Computed values

With transition-state theory on ωB97M-V//r²SCAN+rVV10, we obtain for the etch step (*O)SiF3 + Cl(g) → *O• + SiClF3(g) (Cl• breaking the last Si-O back bond, from the Si side; once the site has reacted with 1 HF) on F-covered amorphous SiO2 (4.1 F atoms/nm²) (initial bond lengths at one Si site: Si–F 1.56, 1.56, 1.57 Å, Si–O 1.60 Å, cell area 1.45 nm²) (remark: r2SCAN+rVV10 missed its lab check on barriers; one patch of a glass that a learned potential made; one site of one small amorphous model; semilocal DFT tends to lower or remove radicals' barriers; the products lie above the transition state; the surface is metastable, as it has a lower form; without the halogen atom's spin-orbit coupling) a log10(rate/s⁻¹) per free site, from the gas at 1 Torr and 25 °C of -15.2, a log10(rate/s⁻¹) per free site, from the gas at 1 Torr and 250 °C of -7.0 and a log10(rate/s⁻¹) per free site, from the gas at 1 Torr and 600 °C of -2.6. Calculations on the etch step CF3I(g) → CF3 (on 1 Si) + I (on 1 Si) (CF3I breaking its C-I bond) on bare p(2×2)-reconstructed Si(100) surface (buckled dimers) (1.18 nm² surface cell) with transition-state theory on rev-vdW-DF2//r²SCAN+rVV10 (remark: not checked against measurements) yield a log10(r/s⁻¹) for barrier crossing per vacant site from the gas at 1 Torr and 600 °C of 3.8, a log₁₀ of the surface reaction rate constant k (s⁻¹) from the adsorbed state at 25 °C of 6.5, a log₁₀ of the surface reaction rate constant k (s⁻¹) from the adsorbed state at 250 °C of 9.3 and a log₁₀ of the surface reaction rate constant k (s⁻¹) from the adsorbed state at 600 °C of 10.9.